LDA run on CaAlAs (11-20) surface (P3m1), 4.0 Å film (remark: doubtful: it includes the strain energy of another functional's geometry) finished: surface energy = 0.9 J/m2
PET-OMAD-S (machine-learned potential) run on Zr3Al (P63/mmc), (0001) surface, 7.5 Å film finished: surface energy = 1.7 J/m2
LDA run on C49-TiSi2 (100) surface, 5.3 Å film (remark: doubtful: it includes the strain energy of another functional's geometry) finished: surface energy = 2.5 J/m2
PBE run on CoNi2Si6 (P-3m1), (11-20) surface, 3.8 Å film finished: surface energy = 1.4 J/m2